| compound | symmetry | system | measured | functional | result |
|---|---|---|---|---|---|
| tetragonal Y₂Mo₁₀Rh₃ | I4/mmm | - | - | GGA-PBEsol | net magnetic moment μ 0.00 Bohr magnetons per atom |
| monoclinic Ag₂Te | C2/c | no spin | Ag2Te (orthorhombic): formation enthalpy = -36 kJ/mol (298 K) | HSE06 | heat of formation -0.11 eV atom⁻¹ |
| orthorhombic YbPb₂ | Cmmm | - | - | r²SCAN | net magnetic moment μ 0.00 Bohr magnetons per atom |
| rhombohedral CsBiS₂ | R3̄m | - | CsBiS2 (γ): band gap = 1.1 eV | r2SCAN+rVV10 | calculated energy band gap 1.60 eV |
| K2NiSe2 | Immm | - | - | r²SCAN | ε_elec from r2SCAN 5.73 |
| orthorhombic SrMgGe | Pnma | - | - | r2SCAN+rVV10 | net magnetic moment μ 0.00 Bohr magnetons per atom |
| Tl2ThSnTe4 | C2/m | - | - | r²SCAN | electronic dielectric constant 12.03 |
| tetragonal TiNF | P4/nmm | - | - | r2SCAN+D4 | heat of formation -2.40 eV atom⁻¹ |
| double perovskite Cs₂NaLaCl₆ | - | - | - | r2SCAN+rVV10 | average volume per atom 32.3 Å3/atom |
| cubic LuCuSn | F4̄3m | - | - | r²SCAN | average volume per atom 21.4 Å3/atom |
| rhombohedral Sc₃In₃SnSe₇ | R3 | - | - | r2SCAN+rVV10 | net magnetic moment μ 0.00 Bohr magnetons per atom |
| trigonal Li₅VO₂F₄ | P3̄m1 | - | - | r2SCAN+U | heat of formation -2.94 eV atom⁻¹ |